Calculated properties

Formula, Space group, Functional, Result
BaSr2ThSe7, Imm2, r²SCAN+rVV10, 5p-projected electron count per Ba site in the occupied bands 6.0; Ba 5p-band center vs. VBM (occupied states) -12.03 eV; 6d-projected electron count per Th site in the occupied bands 2.4; 5f-projected electron count per Th site in the occupied bands 0.7; Th 5f-band center vs. VBM (occupied states) -1.09 eV; 4p-projected electron count per Se site in the occupied bands 4.8
MoCuP2, "P63/mmc, #194", DFT-r2SCAN, 4d-projected electron count per Mo site in the occupied bands 5.4; mean energy of the filled molybdenum 4d states measured from the Fermi level -3.48 eV; 3d-projected electron count per Cu site in the occupied bands 9.6; mean energy of the filled copper 3d states measured from the Fermi level -3.95 eV; 3p-projected electron count per P site in the occupied bands 3.6; mean energy of the filled phosphorus 3p states measured from the Fermi level -4.46 eV
BaCaPt2Sn4, "Amm2, #38", DFT-r2SCAN, 5p-projected electron count per Ba site in the occupied bands 5.9; mean energy of the filled barium 5p states measured from the Fermi level -13.78 eV; 5d-projected electron count per Pt site in the occupied bands 9.1; mean energy of the filled platinum 5d states measured from the Fermi level -3.60 eV; 5s-projected electron count per Sn site in the occupied bands 1.6; mean energy of the filled tin 5s states measured from the Fermi level -7.35 eV
In6SnBi4, P-6m2, r²SCAN+rVV10, 5s-projected electron count per In site in the occupied bands 1.4; mean energy of the filled indium 5s states measured from the Fermi level -4.56 eV; 5p-projected electron count per In site in the occupied bands 1.7; 5s-projected electron count per Sn site in the occupied bands 1.6; mean energy of the filled tin 5s states measured from the Fermi level -6.70 eV; 5p-projected electron count per Sn site in the occupied bands 2.2
Ru3Ga2Al, "Cmmm, #65", DFT-r2SCAN, 4d-projected electron count per Ru site in the occupied bands 7.5; mean energy of the filled ruthenium 4d states measured from the Fermi level -2.11 eV; 4s-projected electron count per Ga site in the occupied bands 0.9; mean energy of the filled gallium 4s states measured from the Fermi level -7.50 eV; 4p-projected electron count per Ga site in the occupied bands 2.0; mean energy of the filled gallium 4p states measured from the Fermi level -3.92 eV
InGa5, Immm, DFT-r2SCAN, 4p-projected electron count per Ga site in the occupied bands 2.0; mean energy of the filled gallium 4p states measured from the Fermi level -3.90 eV
Zr3TaN2, "Cmcm, #63", DFT-r2SCAN, 4d-projected electron count per Zr site in the occupied bands 2.8; mean energy of the filled zirconium 4d states measured from the Fermi level -2.43 eV; 5d-projected electron count per Ta site in the occupied bands 3.6; mean energy of the filled tantalum 5d states measured from the Fermi level -2.55 eV; 2p-projected electron count per N site in the occupied bands 4.0; mean energy of the filled nitrogen 2p states measured from the Fermi level -5.39 eV
BaNpO3, "Pm-3m, #221", r²SCAN+U, 5p-projected electron count per Ba site in the occupied bands 5.9; Ba 5p-band center vs. VBM (occupied states) -13.41 eV; 6d-projected electron count per Np site in the occupied bands 1.5; Np 6d-band center vs. VBM (occupied states) -4.24 eV; 5f-projected electron count per Np site in the occupied bands 3.8; Np 5f-band center vs. VBM (occupied states) -0.94 eV
C14H8Ag2N8, "P-1, #2", r²SCAN+rVV10, 1s-projected electron count per H site in the occupied bands 0.7; H 1s-band center vs. VBM (occupied states) -6.43 eV
SrGa2Sn4, "Cmmm, #65", DFT-r2SCAN, 5p-projected electron count per Sn site in the occupied bands 2.4; mean energy of the filled tin 5p states measured from the Fermi level -2.84 eV
CsRb2IrCl6, "Pmmn, #59", r²SCAN+rVV10, 3p-projected electron count per Cl site in the occupied bands 5.6; Cl 3p-band center vs. VBM (occupied states) -2.86 eV
NaTlW2O8, P2/c, DFT-r2SCAN, 2p-projected electron count per O site in the occupied bands 4.8; O 2p-band center vs. VBM (occupied states) -2.18 eV
MgZr12Al3, "P4/mmm, #123", DFT-r2SCAN, 4d-projected electron count per Zr site in the occupied bands 3.2; mean energy of the filled zirconium 4d states measured from the Fermi level -1.43 eV; 3p-projected electron count per Al site in the occupied bands 2.4; mean energy of the filled aluminum 3p states measured from the Fermi level -2.23 eV
Na2In2IrO6, "C2/m, #12", DFT-r2SCAN, 5s-projected electron count per In site in the occupied bands 0.6; In 5s-band center vs. VBM (occupied states) -5.74 eV; 5p-projected electron count per In site in the occupied bands 0.7; In 5p-band center vs. VBM (occupied states) -4.72 eV; 5d-projected electron count per Ir site in the occupied bands 6.7; Ir 5d-band center vs. VBM (occupied states) -3.26 eV
ZrRu3B2, P6/mmm, DFT-r2SCAN, 4d-projected electron count per Zr site in the occupied bands 2.8; mean energy of the filled zirconium 4d states measured from the Fermi level -2.17 eV; 4d-projected electron count per Ru site in the occupied bands 7.2; mean energy of the filled ruthenium 4d states measured from the Fermi level -2.89 eV; 2p-projected electron count per B site in the occupied bands 2.4; mean energy of the filled boron 2p states measured from the Fermi level -4.15 eV
AgBiPdF6, "P42nm, #102", DFT-r2SCAN, 4d-projected electron count per Pd site in the occupied bands 8.3; Pd 4d-band center vs. VBM (occupied states) -2.13 eV; 2p-projected electron count per F site in the occupied bands 5.7; F 2p-band center vs. VBM (occupied states) -4.36 eV
TiVAl2, "P4/mmm, #123", DFT-r2SCAN, 3d-projected electron count per Ti site in the occupied bands 3.0; mean energy of the filled titanium 3d states measured from the Fermi level -1.63 eV; 3d-projected electron count per V site in the occupied bands 3.9; mean energy of the filled vanadium 3d states measured from the Fermi level -1.63 eV; 3p-projected electron count per Al site in the occupied bands 2.4; mean energy of the filled aluminum 3p states measured from the Fermi level -3.31 eV
Pd12Ga3Sn, P4/mmm, DFT-r2SCAN, 5s-projected electron count per Sn site in the occupied bands 1.4; mean energy of the filled tin 5s states measured from the Fermi level -7.59 eV; 5p-projected electron count per Sn site in the occupied bands 2.4; mean energy of the filled tin 5p states measured from the Fermi level -4.24 eV
La4Rh3Ga16, P4/mmm, DFT-r2SCAN, 5d-projected electron count per La site in the occupied bands 2.5; mean energy of the filled lanthanum 5d states measured from the Fermi level -2.63 eV; 4f-projected electron count per La site in the occupied bands 0.2; mean energy of the filled lanthanum 4f states measured from the Fermi level -1.53 eV; 4d-projected electron count per Rh site in the occupied bands 8.3; mean energy of the filled rhodium 4d states measured from the Fermi level -2.75 eV
WNi12Ge3, "P4/mmm, #123", DFT-r2SCAN, 4p-projected electron count per Ge site in the occupied bands 3.1; mean energy of the filled germanium 4p states measured from the Fermi level -5.15 eV
C10H6F3LiN6, P-1, r²SCAN+rVV10, 2p-projected electron count per F site in the occupied bands 5.2; F 2p-band center vs. VBM (occupied states) -5.72 eV
Ti5Co6Ga, "Immm, #71", DFT-r2SCAN, 4p-projected electron count per Ga site in the occupied bands 2.9; mean energy of the filled gallium 4p states measured from the Fermi level -3.56 eV
MgTa2Rh3Sb3, "Cc, #9", DFT-r2SCAN, 5p-projected electron count per Sb site in the occupied bands 3.7; Sb 5p-band center vs. VBM (occupied states) -3.56 eV
Ca11Au4Sn9, "Cmmm, #65", DFT-r2SCAN, 5d-projected electron count per Au site in the occupied bands 9.8; mean energy of the filled gold 5d states measured from the Fermi level -4.99 eV; 5s-projected electron count per Sn site in the occupied bands 1.7; mean energy of the filled tin 5s states measured from the Fermi level -7.34 eV; 5p-projected electron count per Sn site in the occupied bands 3.5; mean energy of the filled tin 5p states measured from the Fermi level -2.26 eV